Calculated properties

Calculations on cyclo[CH2CH2CH2CH2CHCH]* → cyclo[CH2CH2CH2CHCHCH]* + H* on Si-terminated C54-TiSi2(111) with harmonic transition-state theory on RPBE//rev-vdW-DF2 yield a log10 kb (s⁻¹ per site, unit coverages) at 300 °C of 8.5 and a log10 of the reactive uptake coefficient per gas-surface collision at T = 300 °C of -14.2.
Calculations on gaseous Rh(CO)(PH3)⁻ (singlet, anion of: carbonyl(phosphine)rhodium) with ωB97X-D3(BJ) yield a Hirshfeld charge of the rhodium atom of -0.31 e, a net Hirshfeld charge on coordinated CO of -0.45 e and a Hirshfeld charge of the phosphine ligand of -0.25 e.
With PBE0-D3(BJ)//ωB97X-D3(BJ), we obtain for gaseous MnI(CO)3 (name: tricarbonyliodomanganese) (remark: not checked against measurements; probably a little low, as the bonds to iodine come out too short) a vertical photodetachment energy of the anion of 2.55 eV.
Calculations on adsorbed Au cluster of size n = 4 on Cu(111) (unreacted with the surface) with r2SCAN+rVV10 (remark: this method missed its lab check; a larger cell may hold a lower, longer shape) yield an energy of the heaped or upright form less the flat-lying form of 0.77 eV.
Calculations on a hydroxyl's H at an O vacancy holding two H (charge +2) in amorphous InGaZnO4 of low density (4.75 g/cm³) with HSE06 on r2SCAN geometries (remark: such values missed their lab check, which had only other elements; a learned potential made the glass; some sites include a lasting rearrangement of the glass) yield a site-averaged ²H NMR quadrupolar coupling magnitude C_Q (8 sites) of 0.277 MHz, a lower end of the range of ²H C_Q magnitudes at 8 sites of 0.186 MHz, a ²H nuclear quadrupole coupling constant C_Q (absolute value, maximum over 8 sites) of 0.307 MHz and a ²H NQCC (C_Q) magnitude scatter (1σ, N = 8 sites) of 0.041 MHz.
With HSE06, we obtain for Si_3≡Si• + H near the Si2N2O/Si(001) interface (1.0 Å into the Si from interface 2) (remark: one site in one model) a total spin magnetic moment (q = 0) of 0.00 Bohr magnetons.
Calculations on the reaction O-H* + MoCl5 → O-MoCl4* + HCl at a full inhibitor layer of ethanol (bound by EtOH + OH* → C2H5O* + H2O; 5.4 per nm²), less one molecule per cell, on a-Al2O3 slab with 7.2 surface OH per nm² (1.11 nm² cell, gas at 10 Pa) with transition-state theory on rev-vdW-DF2//r2SCAN+rVV10 (remark: not checked against measurements; from a constrained structure, not a true saddle; one patch of a glass that a learned potential made; the slab has a lower form; with estimated vibrations) yield a log10[k(400 °C)/s⁻¹] for the adsorbed precursor state reacting of -0.2.
Calculations on the C(CHCH3)CHCHCHCH ring adsorbed on Ni/Si-terminated NiSi(111) with rev-vdW-DF2 (remark: this method missed its lab check) yield a ΔE_ads (negative for stable adsorption) of -2.38 eV and a formation energy referenced to gas-phase CH4 and H2 of 5.90 eV.
With r2SCAN + T-matrix and Boltzmann transport, we obtain for P_i in 4H-SiC in #186 (4H polytype, charge +3, no free-carrier scattering, 1e20 defects/cm³) (remark: this method missed its lab check on dopants that give free carriers; the defect's scattering is probably a little low) a mean defect-induced phonon scattering rate at 2 THz of 0.15 ns⁻¹, a mean defect-induced phonon scattering rate at 3 THz of 0.81 ns⁻¹, a mean defect-induced phonon scattering rate at 4 THz of 2.9 ns⁻¹, a mean defect-induced phonon scattering rate at 6 THz of 27 ns⁻¹, a mean defect-induced phonon scattering rate at 8 THz of 180 ns⁻¹ and a mean defect-induced phonon scattering rate at 12 THz of 150 ns⁻¹.
With r2SCAN+rVV10, we obtain for a C atom (in C2H3O2; bonded to 3 H and C) of reacted acetic acid (split into C2H3O2 (on Zn) and H (on O)) on hydroxylated w-ZnO(0001) with a bridging OH coverage of 5.6 nm⁻² (coverage 0.92 per nm²) (remark: the slab has an unscreened polarization field; other products may be lower) a C–H bond length of 1.09 Å, an internuclear distance of the carbon-carbon bond of 1.51 Å and a height z (z = 0 at the top heavy atom of the adsorbate-free surface) of 2.8 Å.
Calculations on bis(ethylcyclopentadienyl)ruthenium adsorbed on a full inhibitor layer of benzotriazole (bound by benzotriazole → C6H4N3* + ½ H2; 5.0 per nm²) on bare (100) face of TiN (1.78 nm² cell, gas at 10 Pa) with transition-state theory on r2SCAN+rVV10 (remark: not checked against measurements; with estimated vibrations) yield a log10 of the equilibrium site occupancy (fraction of sites) by the intact molecule at 250 °C, neglecting reactions of -8.6.
Calculations on Si_i in rutile MgF2 in #136 with DD-RSH-CAM (remark: a lower state may be missing; the host's gap may be too wide; this method missed its lab check) yield a (4+/2+) transition level above the valence band of 8.10 eV, a (4+/2+) transition level below the conduction band of 6.10 eV, a (0/-) acceptor level above the valence band of 11.25 eV, a (0/-) acceptor level below the conduction band of 2.96 eV, a (-/3-) transition level above the valence band of 12.72 eV and a (-/3-) transition level below the conduction band of 1.48 eV.
Calculations on a Mo vacancy near the interface of h-BN on monolayer MoS2 (3.1 Å into the monolayer MoS2 from interface 2, at a site bonded to 6 S, Fermi level at the VBM of monolayer MoS2, against bcc Mo) with r2SCAN+rVV10 (remark: one site in one model; the carrier is trapped on other atoms nearby; not converged with the cell's size; a broken-symmetry spin state; not checked against measurements) yield a formation energy, charge state -1 of 8.32 eV.
With ωB97X-D3(BJ), we obtain for the Ga(C2H5)3···H pre-reaction complex for gas-phase abstraction leading to Ga(CH3CH)(C2H5)2 + H2 (doublet) a distance between the C and H atoms whose bond is broken in the reaction of 1.10 Å, a Mayer bond index of the C-H bond that the reaction cleaves of 0.94, an internuclear distance R(H–H) of the bond created by the reaction of 2.88 Å and a MBO(H–H) for the bond made in the reaction of 0.00.
With rev-vdW-DF2, we obtain for an ordered monolayer of the phosphonic acid C2H7O3P (R-PO(OH)2 → RPO3H* + ½ H2, R = ethyl) on clean Co(0001) (remark: not checked against measurements; a small difference, which magnifies errors) a differential reaction energy per molecule from 3.17 to 3.81 molecules/nm² (negative = favorable) of -2.0 eV and a differential reaction energy per molecule from 3.81 to 4.76 molecules/nm² (negative = favorable) of -2.1 eV.
With transition-state theory on r2SCAN+rVV10, we obtain for the reaction O-H* + SiPh(OMe)3 → O-SiPh(OMe)2* + MeOH (SiPh(OMe)3 = trimethoxy(phenyl)silane) on amorphous SiO2 with 4.1 OH per nm² (1.45 nm² cell, gas at 10 Pa) (remark: this method missed its lab check on sticking probabilities; one patch of a glass that a learned potential made; the slab has a lower form) an Arrhenius activation energy referenced to the adsorbed state at 250 °C of 1.29 eV, a log10(ν / s⁻¹) of the reaction out of the adsorbed state at 250 °C of 10.8, a log10[k(250 °C)/s⁻¹] for the adsorbed precursor state reacting of -1.6, a log10 of the backward rate constant (s⁻¹) at 250 °C of -1.8 and a log10 of the reactive sticking probability at 250 °C of -8.6.
With r²SCAN, we obtain for Al_i in monoclinic AuAl in #11 (Al-Al dumbbell on Al's site, oriented about ⟨010⟩, cell with β = 92°) a relaxation volume in a 96-site supercell of 18.6 Å3 and a Bader charge of the Al interstitial of 1.73 e.
Calculations on an O atom (bonded to 3 Ga; to 1 In and 2 Ga without the defect; 3.36 Å from the defect) at an O vacancy (charge +2; the missing O was bonded to 1 In, 1 Ga and 1 Zn; nearest metals In at 2.4 Å, Zn at 2.4 Å, Ga at 3.2 Å, Ga at 3.3 Å and In at 3.4 Å) in non-crystalline In–Ga–Zn oxide with [In]:[Ga]:[Zn] = 1:3:2 with r²SCAN (remark: not checked against measurements; a learned potential made the glass; includes a lasting rearrangement of the glass; without the cell's charged background, about 0.2 eV higher per unit of positive charge; with the core hole its sign may differ) yield an initial-state O 1s binding energy relative to the average for oxygen in the defect-free film of 0.21 eV and a defect-induced initial-state shift in the O 1s binding energy of the same atom of 0.82 eV.
With PBE0-D3(BJ)/SMD//B3LYP-D4, we obtain for Si-O bond breaking by H3PO4(aq) in a cluster model of HSQ (SiH(OSiH3)2-OSiH3) (3 further explicit waters, etchant at 1 mol/L, associative path) (remark: this method missed its lab check; the change with temperature is unreliable) a log10 of the pseudo-first-order Eyring rate constant per bond in s⁻¹ at 80 °C and 1 mol/L etchant of 0.1 and a log10 of the pseudo-first-order Eyring rate constant per bond in s⁻¹ at 160 °C and 1 mol/L etchant of 0.3.
With transition-state theory on rev-vdW-DF2//r2SCAN+rVV10, we obtain for the reaction Mo(PhEt)2 → Mo(PhEt)* + PhEt* (Mo(PhEt)2 = bis(ethylbenzene)molybdenum) on bare Mo(110) (1.12 nm² cell, gas at 10 Pa) (remark: this method missed its lab check on sticking probabilities; a higher saddle may lie on the way; crowded by its periodic images; the adsorbed molecule has a nearly broken bond; the saddle may be that of another motion; with estimated vibrations) a log10[k(250 °C)/s⁻¹] for the adsorbed precursor state reacting of 7.9.
Calculations on SiCl3N(C(CH3)(NCH(CH3)2))(CH(CH3)2)* → iPr-amd* + SiCl3* on the Si-terminated CoSi2(111) surface (iPr-amd: N,N'-diisopropylacetamidinate) with harmonic transition-state theory on r2SCAN+rVV10//rev-vdW-DF2 (remark: the same calculation in rev-vdW-DF2 missed its lab check on barriers; a lower, chelated state may have been missed; a lower path, on which other bonds change too, may exist) yield a log₁₀ of the forward rate constant kf (s⁻¹) at 200 °C of -14.6, a log₁₀ of the forward rate constant kf (s⁻¹) at 300 °C of -10.0 and a log₁₀ of the forward rate constant kf (s⁻¹) at 400 °C of -6.8.
Calculations on an N vacancy near the interface of Al2O3 on GaN(0001) (6.2 Å into the GaN from interface 2, the N face, (000-1), of GaN against Al2O3, at a site bonded to 4 Ga) with HSE06 (remark: one site in one model) yield a total spin magnetic moment (q = +3) of 0.00 Bohr magnetons and a shortest Ga···Ga separation across the vacancy, charge state +3 of 3.87 Å.
With RPBE, we obtain for hexagonal Si3N4 in #176 (β-Si3N4-type structure, in uniaxial strain normal to (10-10), lateral lattice held) (remark: not checked against measurements) an ideal strength with lateral strains fixed at zero (first peak in true stress) of 49.3 GPa and a nominal tensile strain at the stress maximum of 18.4 %.
With DD-PBE0 on HSE06 geometries, we obtain for F on O's site next to interstitial F in monoclinic HfO2 in P21/c (charge -1, spin 1/2, on the O site with 3 Hf at a mean 2.08 Å, about C1 symmetry, nucleus: F with 3 Hf at 2.19 to 2.65 Å, 1 F at 2.23 Å and 3 O at 2.35 to 2.47 Å, part of the defect, 2.65 Å from the atom with the most spin) a ¹⁹F isotropic hyperfine interaction A_iso of 26.8 MHz, an anisotropic ¹⁹F hyperfine constant b (A∥ = a + 2b) of 2.74 MHz and an atomic spin population (Voronoi partitioning) of 0.006 electrons.